With PET-MAD, on structures that it relaxed and DFT didn't, we obtain for the (11-20) facet of rhombohedral Mn2Co4GaGe (space group R-3m) (remark: on (11−20), with the saddle 0.69 eV below the gas) an energy barrier for dissociating gaseous N2 on the surface from a machine learning force field (MLFF), with structures optimised by the same model of 0.00 eV.
With PET-MAD, on structures that it relaxed and DFT didn't, we obtain for the (0001) surface of PuNi2Ga (space group P63/mmc) (remark: on the Pu side of (0001), with the saddle 1.44 eV below the gas) an energy barrier for dissociating gaseous N2 on the surface from a machine learning force field (MLFF), with structures optimised by the same model of 0.00 eV.
With PET-MAD, on structures that it relaxed and DFT didn't, we obtain for the (11-20) facet of rhombohedral MnCo5Ga4 (space group R-3m) (remark: on (11−20), next to Co, Ga and Mn) an energy barrier for dissociating gaseous N2 on the surface from a machine learning force field (MLFF), with structures optimised by the same model of 0.43 eV, an activation energy for N2* dissociation (ML potential energies and geometries) of 1.32 eV and an ETS for N2 dissociation (relaxed and evaluated with an ML potential) of 0.43 eV.
Calculations on the (210) surface of CrNiP (space group Pnma) with PET-MAD, on structures that it relaxed and DFT didn't (remark: on (210), next to Cr and P) yield an energy barrier for dissociating gaseous N2 on the surface from a machine learning force field (MLFF), with structures optimised by the same model of 1.40 eV, an activation energy for N2* dissociation (ML potential energies and geometries) of 2.24 eV and an ETS for N2 dissociation (relaxed and evaluated with an ML potential) of 1.396 eV.
Calculations on the (1 1 4) facet of orthorhombic Ni4SiB (space group Pnma) with PET-MAD, on structures that it relaxed and DFT didn't (remark: on (114), next to B and Ni) yield an energy barrier for dissociating gaseous N2 on the surface from a machine learning force field (MLFF), with structures optimised by the same model of 1.20 eV, an activation energy for N2* dissociation (ML potential energies and geometries) of 1.91 eV, an ETS for N2 dissociation (relaxed and evaluated with an ML potential) of 1.20 eV and a machine-learned force field (MLFF) energy of side-by-side N2 dissociation products at MLFF-optimized geometries of -0.45 eV.